polar Pca2₁ phase of ZrO2 with 6.25 cat.% Al and compensating vacancies on 1.56% of O sites, on a (001) polar-phase template at +1% epitaxial strain, in its own energetically favored orientation, one Zr30Al2O63 quasirandom configuration; DFT-r2SCAN (remark: not checked against measurements); shortest edge of the pseudocubic cell: 5.031 Å; middle edge of the pseudocubic cell: 5.105 Å; longest edge of the pseudocubic cell: 5.329 Å
Ru(0001)-adsorbed SiN(C(CH3)(NCH3))(CH3); rev-vdW-DF2 (remark: this method missed its lab check); formation energy (against CH4(g), NH3(g), SiH4(g) and H2(g)): 1.47 eV
Cu, substitutional magnesium dopant (Mg_Cu); DFT-PBEsol (remark: this method missed its lab check); relaxation volume: 5.4 Å³; slope of the formation energy with tensile biaxial strain in the (111) plane: -72 meV/%; slope of the formation energy with tensile strain under uniaxial stress along [100]: -10 meV/%
Ti2AlC (P63/mmc), interstitial Ru; optB86b-vdW on r²SCAN geometries (remark: not checked against measurements); solution energy (against bulk Ru): 0.61 eV
bare Ge(100), with buckled dimers (p(2×2)), O atom (bonded to C, and to Ge of the surface; accepting an H bond from O) of intact adsorbed acetylacetone (enol), coverage 0.78 per nm²; r²SCAN on r²SCAN+rVV10 geometries; Bader charge of O (ground state): -1.22 e; Bader charge of O (with the core hole, counting its charge): -0.74 e; adsorbate's gain of Bader electrons with the core hole (which overstates the charge transfer): 0.35
amorphous In-Zn oxide (In:Zn = 1:3), O atom (bonded to 1 In and 2 Zn; 3.56 Å from the defect) at interstitial H (charge -1; as H on metal; nearest metals Zn at 1.7 Å, Zn at 1.7 Å, Zn at 2.9 Å, In at 2.9 Å and Zn at 3.1 Å); DFT-r2SCAN (remark: not checked against measurements; a learned potential made the glass; usually not the lowest form at this charge; without the cell's charged background, about 0.2 eV higher per unit of positive charge; with the core hole its sign may differ); initial-state O 1s binding-energy shift (relative to its element's mean in the defect-free film): -0.55 eV; initial-state O 1s binding-energy shift (relative to the same atom without the defect): -0.05 eV
gas-phase ligand exchange Ti(N(CH3)2)4 + Al(CH3)3 → Ti(N(CH3)2)3(CH3) + Al(N(CH3)2)(CH3)2; PW6B95-D3(BJ)//ωB97X-D3(BJ) (remark: not checked against measurements; the saddle lies below the separated products); activation enthalpy at 298 K (from separated reactants, singlet path): -9.5 kJ/mol
aluminum and fluorine co-doped monoclinic HfO2 (P21/c) with cation-site and anion-site dopant fractions of 12.5% and 6.25% respectively, cell and ions relaxed to zero stress, single Hf28Al4O60F4 SQS cell; DFT-HSE06 (remark: not checked against measurements); mean optical permittivity: 4.04
Br/Ag(100) with 18.1 Br atoms nm⁻² adsorbed on the originally clean surface, periodic surface cell, 1.33 nm² in area; r²SCAN+rVV10 (remark: a rebuilt layer, which a real surface needn't reach); mean Bader charge before the modification (surface Ag bonded to 2 Br of the added atoms): 0.02 e; mean Bader charge after the modification (surface Ag bonded to 2 Br of the added atoms): 0.19 e; mean length of the intact back bonds to Ag before the modification (surface Ag bonded to 2 Br of the added atoms): 2.884 Å; mean length of the intact back bonds to Ag after the modification (surface Ag bonded to 2 Br of the added atoms): 2.883 Å
low-density non-crystalline InGaZnO4 (mass density 5.53 g/cm³), O atom (bonded to 1 In, 1 Ga and 1 Zn; 2.38 Å from the defect) at interstitial H (charge +1; as a hydroxyl; nearest metals Ga at 2.3 Å, Zn at 2.6 Å, Zn at 2.9 Å, Zn at 3.6 Å and Zn at 3.6 Å); DFT-r2SCAN (remark: not checked against measurements; a learned potential made the glass; includes a lasting rearrangement of the glass; without the cell's charged background, about 0.2 eV higher per unit of positive charge; with the core hole its sign may differ); initial-state O 1s binding-energy shift (relative to its element's mean in the defect-free film): -0.03 eV; initial-state O 1s binding-energy shift (relative to the same atom without the defect): 0.23 eV
*SiHBr → *SiH + *Br on t-MoSi2(112) (tetragonal phase, Si-terminated); optB88-vdW//rev-vdW-DF2 (remark: not checked against measurements; the surface itself rearranges); reaction energy (each species adsorbed separately): -0.26 eV
polar Pca2₁ phase of ZrO2 with 18.8 cat.% Yb and compensating vacancies on 4.69% of O sites, cell and ions relaxed to zero stress, single Zr26Yb6O61 SQS cell; r²SCAN+rVV10 (remark: not checked against measurements; the polar phase is strongly distorted); Hill bulk modulus: 199 GPa; Hill shear modulus: 85 GPa
gas-phase electron-impact dissociative ionization RhH3 + e⁻ → H⁺ + RhH2 + 2e⁻; ωB97M-V//ωB97X-D3(BJ) (remark: not checked against measurements); thermochemical threshold energy at 0 K: 16.25 eV
Ga dangling bond (backed by three N) with added H near the interface of SiO2 on the polar faces of Al0.25Ga0.75N, interface 1: metal-face Al0.25Ga0.75N(0001)/SiO2, 0.5 Å into Al0.25Ga0.75N; DFT-HSE06 (remark: one site in one model; a lower structure may be missing; not checked against measurements); binding energy (positive if bound) relative to interstitial H 4.8 Å into the Al0.25Ga0.75N (Fermi level at the CBM of Al0.25Ga0.75N): 2.10 eV
gaseous Mo(C6H6)(CO)⁺, doublet, cation of: (benzene)(carbonyl)molybdenum; ωB97X-D3(BJ); Hirshfeld charge on the Mo atom: 0.62 e; Hirshfeld charge on the benzene ligand: 0.35 e; Hirshfeld charge on the carbonyl ligand: 0.03 e; Hirshfeld spin population on the Mo atom: 0.85; Hirshfeld spin population on the benzene ligand: 0.15; Hirshfeld spin population on the carbonyl ligand: 0.00
amorphous In-Ga-Zn oxide (In:Ga:Zn = 1:3:6), defect-free; r²SCAN ΔSCF (remark: such values missed their lab check; a learned potential made the glass); change in the mean binding-energy difference O 1s less Ga 2p (relative to crystalline β-Ga2O3, mean over 4 quenched samples): -0.20 eV; change in the mean binding-energy difference O 1s less Ga 2p (relative to crystalline β-Ga2O3, lowest of 4 quenched samples): -0.25 eV; change in the mean binding-energy difference O 1s less Ga 2p (relative to crystalline β-Ga2O3, highest of 4 quenched samples): -0.16 eV; scatter (1σ) of the change in the mean binding-energy difference O 1s less Ga 2p (over 4 quenched samples): 0.05 eV; change in the mean binding-energy difference O 1s less In 3d (relative to crystalline In2O3, mean over 4 quenched samples): 0.23 eV; change in the mean binding-energy difference O 1s less In 3d (relative to crystalline In2O3, lowest of 4 quenched samples): 0.07 eV